Task: estimate the RPBE on r2SCAN geometries result for a Mg substitutional on Si (MgSi) in Si2 Ta1 (space group P6₂22) (rich limits from the elemental reference phases or the onset of spontaneous vacancy formation, neglecting secondary compound phases) (remark: not checked against measurements).
Answer: dissolution energy of Mg from bulk Mg (Ta-rich) 0.56 eV and dissolution energy of Mg from bulk Mg (Si-rich) 1.22 eV

Task: estimate the r2SCAN meta-GGA result for a Na substitutional on Ti (NaTi) in Si3 Ti5 (space group P6₃/mcm) (lowest of the nonequivalent sites, elemental-reference or zero-vacancy-energy bounds for the rich limits, equilibrium with other compounds disregarded) (remark: not checked against measurements).
Answer: dissolution energy of Na from bulk Na (Ti-rich) 2.92 eV and dissolution energy of Na from bulk Na (Si-rich) 1.62 eV

Task: estimate the PBE0-D3(BJ) on r2SCAN+rVV10 geometries result for one H2O molecule in amorphous Si2N2O (at one cell's lowest site, centred 2.35 Å from the nearest atom of the undisturbed glass, closest contact H to O 1.79 Å) (remark: not checked against measurements; a learned potential made the glass; for the intact gas, which may also react with the glass).
Answer: E_sol (vs. free gas, < 0 if bound) -0.39 eV

Q: What does HSE06 on r2SCAN geometries give for an extra Mo atom in porous OSG (SiCOH) with CH3:Si = 2:3 (total charge +1, EF halfway between the band edges, sample mean over cells with the metal at each cell's lowest-energy site) (remark: not checked against measurements; the glass is a bond-switching model)?
A: The solution energy relative to a free Mo atom is -1.23 eV.

Q: What does r2SCAN+rVV10 on rescaled r2SCAN geometries give for a Cl interstitial defect (Clᵢ) in Al2 Cu1 (space group I4/mcm) (ground-state site, Cl–Al coordination number 4, chlorine uptake from HCl with H₂ evolution) (remark: not checked against measurements)?
A: The heat of solution without zero-point correction is 2.06 eV and the heat of solution with the ZPE correction calculated in r2SCAN is 2.05 eV.

Task: estimate the r2SCAN meta-GGA result for a Mg substitutional on Al (MgAl) in Al3 Ti1 (space group I4/mmm) (lowest-energy inequivalent site) (remark: not checked against measurements).
Answer: heat of solution of magnesium (references: bulk Mg and bulk Al) 1.06 eV

Task: estimate the r2SCAN+rVV10 on rescaled r2SCAN geometries result for C bound to the Al vacancy in Al2 Au1 (space group Fm-3m) (C next to 4 Al and 1 Au, host Au displaced off the lattice sites, including the vacancy's formation, C taken from diamond, removed Al referred to the pure element) (remark: not checked against measurements).
Answer: heat of solution without zero-point correction 3.77 eV

Task: estimate the PBEsol on r2SCAN geometries result for a Mn substitutional on Ni (MnNi) in Ni1 Si1 (space group Pnma) (remark: not checked against measurements).
Answer: heat of solution of manganese (references: bulk Mn and bulk Ni) 0.50 eV

Task: estimate the PBEsol on rescaled r2SCAN geometries result for a H interstitial defect (Hᵢ) in Hf1 N1 (space group Fm-3m) (H absorbed from H₂ gas into its preferred site, coordinated to 4 Hf and 4 N) (remark: not checked against measurements).
Answer: heat of solution without zero-point correction 1.40 eV and heat of solution with the ZPE correction calculated in r2SCAN 1.55 eV

Task: estimate the r2SCAN on r2SCAN+rVV10 geometries result for one triplet O2 molecule in amorphous Si₃₆N₂₂C₂₈H₅₄ (SiCN:H, [H] = 39 at.%) (lowest-energy site in one cell, centered 2.89 Å from the nearest atom of the pristine glass, shortest contact O–H 2.73 Å) (remark: not checked against measurements; the glass is a bond-switching model; the search can miss sites where the gas takes an electron or reacts).
Answer: E_sol (vs. free gas, < 0 if bound) -0.10 eV

Q: What does PBEsol on r2SCAN geometries give for an additional ruthenium atom in the amorphous GeSe₂ matrix (q = 0, ensemble mean over amorphous models, lowest-energy site in each) (remark: not checked against measurements; a learned potential made the glass; the guest binds to a flaw of the glass in some cells; this method may prefer other sites)?
A: The incorporation energy with respect to bulk Ru is -0.33 eV and the solution energy relative to a free Ru atom is -8.10 eV.

Q: What does PBEsol on r2SCAN geometries give for a Ni substitutional on N (NiN) in N1 Ta2 (space group P-31m) (lowest-energy inequivalent site) (remark: not checked against measurements)?
A: The solution energy of Ni relative to bulk Ni and N₂ is 5.64 eV.

Q: What does r2SCAN meta-GGA give for vacancy-trapped carbon in W (space group Im-3m) (5 W in the C coordination shell, counting the energy to form the vacancy, C chemical potential set by diamond) (remark: not checked against measurements)?
A: The heat of solution without zero-point correction is 3.49 eV.

Task: estimate the r2SCAN meta-GGA result for an additional molybdenum atom in the amorphous W₃₆Si₁₄N₅₀ matrix (relaxation started from the biggest holes in the network, averaged over sites) (remark: not checked against measurements; a learned potential made the glass; the glass settled further at some sites).
Answer: incorporation energy with respect to bulk Mo 0.32 eV

Q: What does HSE06 on r2SCAN geometries give for an additional lanthanum atom in the amorphous TiO₂ matrix (total charge +3, EF halfway between the band edges, sample mean over cells with the metal at each cell's lowest-energy site) (remark: not checked against measurements; a learned potential made the glass)?
A: The solution energy relative to a free La atom is -13.36 eV.

Q: What does rev-vdW-DF2 on r2SCAN+rVV10 geometries give for one Xe atom in Si₃₂C₁₆O₄₈H₃₂ supercell representing OSG (SiCOH) with one CH₂ bridge per three oxygen bridges (lowest-energy site in one cell, centered 2.72 Å from the nearest atom of the pristine glass, shortest contact Xe–H 2.89 Å) (remark: not checked against measurements; the glass is a bond-switching model)?
A: The E_sol (vs. free gas, < 0 if bound) is -0.15 eV.